{"compound": "rhombohedral SbI3", "space_group": "R-3", "system": "+3% biaxial strain in the (0001) plane, other dimensions held", "method": "HSE06@PBE", "calculated VBM–CBM gap [eV]": 2.6, "measured": "unstrained SbI3 (R-3): band gap 2.2 eV"}
{"compound": "Bi2OTe2", "space_group": "P4/nmm", "method": "HSEsol", "calculated VBM–CBM gap [eV]": 1.0}
{"compound": "zinc tin oxide ZnSnO2", "space_group": "No. 74", "method": "optB88-vdW", "calculated VBM–CBM gap [eV]": 1.5}
{"compound": "Os", "space_group": "P63/mmc", "system": "+2% uniaxial strain along [11-20], other dimensions held", "method": "DFT-PBE", "calculated VBM–CBM gap [eV]": 0.0, "measured": "unstrained Os (P63/mmc): band gap 0 eV (a metal, no gap)"}
{"compound": "sodium lithium fluoride Na3Li2F5", "space_group": "No. 166", "method": "DFT-PBEsol", "calculated VBM–CBM gap [eV]": 6.8}
{"compound": "CuSnP2", "space_group": "I-42d", "method": "HSEsol", "calculated VBM–CBM gap [eV]": 0.0}
{"compound": "indium gallium aluminum arsenide In2GaAl2As5", "space_group": "No. 8", "method": "HSE06@PBE", "calculated VBM–CBM gap [eV]": 1.3}
{"compound": "thallium gold tin sulfide Tl2Au2SnS4", "space_group": "No. 72", "method": "DFT-PBEsol", "calculated VBM–CBM gap [eV]": 0.8}
{"compound": "hafnium zirconium titanium oxide HfZrTi2O8", "space_group": "No. 35", "system": "-1% uniaxial strain along [100]", "method": "DFT-HSE06", "calculated VBM–CBM gap [eV]": 3.9}
{"compound": "tungsten sulfide WS3", "space_group": "No. 113", "method": "DFT-r2SCAN", "calculated VBM–CBM gap [eV]": 1.2}
{"compound": "KLaNBr", "space_group": "No. 160", "system": "+1.6% biaxial strain in the (11-20) plane, other dimensions held", "method": "DFT-PBEsol", "calculated VBM–CBM gap [eV]": 1.9}
{"compound": "tantalum germanide TaGe", "space_group": "No. 194", "method": "revPBE", "calculated VBM–CBM gap [eV]": 0.0}